Simulation summary

1. GaO₆RuSr₂ in C2/m: r2SCAN+SOC μ_orb of Ru (spins ∥ [−0.04 1 0.50]) -0.020 Bohr magnetons, μ_orb of Ru (spins ∥ [0.65 −0.14 1]) -0.018 Bohr magnetons
2. Cu₂FePt₂ in C2/m: r2SCAN+SOC μ_orb of Fe (spins ∥ b) 0.050 Bohr magnetons, μ_orb of Pt (spins ∥ b) 0.062 Bohr magnetons, μ_orb of Cu (spins ∥ b) -0.001 Bohr magnetons, μ_orb of Fe (spins ∥ [1 0 0.86]) 0.075 Bohr magnetons, μ_orb of Pt (spins ∥ [1 0 0.86]) 0.068 Bohr magnetons, μ_orb of Cu (spins ∥ [1 0 0.86]) -0.003 Bohr magnetons
3. β-MnO₅Te₂: r2SCAN+SOC orbital moment per Mn atom (M ∥ a) 0.002 Bohr magnetons, Mn orbital magnetic moment (spin quantization axis along c) 0.003 Bohr magnetons
4. As₂CrHf in P3̄m1: r2SCAN+SOC orbital moment per Cr atom (M ∥ a) -0.003 Bohr magnetons
5. O₇P₂RbV in P2₁/c: r2SCAN+SOC μ_orb of V (spins ∥ [0.48 0 1]) -0.041 Bohr magnetons
6. Mn4AuGaN2 in P-6m2: r2SCAN+SOC orbital moment per Au atom (M ∥ a) 0.015 Bohr magnetons, orbital moment per Ga atom (M ∥ a) -0.001 Bohr magnetons, orbital moment per N atom (M ∥ a) -0.001 Bohr magnetons, orbital moment μL of Au with magnetisation parallel to [120] 0.009 Bohr magnetons, orbital moment μL of Ga with magnetisation parallel to [120] -0.002 Bohr magnetons, orbital moment μL of N with magnetisation parallel to [120] 0.003 Bohr magnetons
7. Sc3CrFe8 in R3m: r2SCAN+SOC Cr orbital magnetic moment (spin quantization axis along c) -0.024 Bohr magnetons, orbital moment per Cr atom (M ∥ a) -0.024 Bohr magnetons
8. CsLaMnS3 in Cmcm: r2SCAN+SOC Mn orbital magnetic moment (spin quantization axis along c) 0.004 Bohr magnetons, μ_orb of Mn (spins ∥ [0.17 1 0]) 0.008 Bohr magnetons
9. Cr₃Cu₂HfSe₈ in R3̄m: r2SCAN+SOC Cr orbital magnetic moment (spin quantization axis along c) -0.001 Bohr magnetons, orbital moment per Cr atom (M ∥ a) -0.004 Bohr magnetons
10. CoCuZr₄ in P4/mcc: r2SCAN+SOC Co orbital magnetic moment (spin quantization axis along c) 0.020 Bohr magnetons, orbital moment per Co atom (M ∥ a) 0.014 Bohr magnetons
11. FeNi₃Te₄ in P4̄3m: r2SCAN+SOC orbital moment per Ni atom (M ∥ a) 0.042 Bohr magnetons, orbital moment per Te atom (M ∥ a) 0.008 Bohr magnetons, μ_orb of Ni (spins ∥ b) 0.039 Bohr magnetons, μ_orb of Te (spins ∥ b) 0.006 Bohr magnetons
12. MnRh₆Sc in P4/mmm: r2SCAN+SOC Mn orbital magnetic moment (spin quantization axis along c) 0.020 Bohr magnetons, orbital moment per Mn atom (M ∥ a) 0.017 Bohr magnetons